{"formula": "calcium gold scandium telluride CaAuScTe3", "sg": "Cmcm", "xc": "r²SCAN+rVV10 shifted to the HSE06 gap", "calculated absorption onset energy minus bandgap [eV]": 0.13, "absorption threshold for vertical transitions at α = 10 μm⁻¹ [eV]": 1.99, "direct-transition absorption coefficient α(589 nm) [per μm]": 17, "limiting efficiency of a 0.5-micrometre-thick solar cell based on the direct absorption spectrum [%]": 24.9}
{"formula": "zinc palladium chloride Zn2PdCl8", "sg": "C2/m", "xc": "r²SCAN+rVV10 shifted to the HSE06 gap", "calculated absorption onset energy minus bandgap [eV]": 0.11, "absorption threshold for vertical transitions at α = 10 μm⁻¹ [eV]": 2.22, "direct-transition absorption coefficient α(589 nm) [per μm]": 0.00, "limiting efficiency of a 0.5-micrometre-thick solar cell based on the direct absorption spectrum [%]": 17.8}
{"formula": "cesium zinc palladium chloride Cs2ZnPdCl6", "sg": "I4/mmm", "xc": "r²SCAN+rVV10 shifted to the HSE06 gap", "calculated absorption onset energy minus bandgap [eV]": 0.30, "absorption threshold for vertical transitions at α = 10 μm⁻¹ [eV]": 2.75, "direct-transition absorption coefficient α(589 nm) [per μm]": 0.00, "limiting efficiency of a 0.5-micrometre-thick solar cell based on the direct absorption spectrum [%]": 6.7}
{"formula": "lithium barium technetium nitride Li3BaTcN3", "sg": "R-3", "xc": "r²SCAN shifted to the HSE06 gap", "calculated absorption onset energy minus bandgap [eV]": 0.11, "absorption threshold for vertical transitions at α = 10 μm⁻¹ [eV]": 1.49, "direct-transition absorption coefficient α(589 nm) [per μm]": 30, "limiting efficiency of a 0.5-micrometre-thick solar cell based on the direct absorption spectrum [%]": 29.7}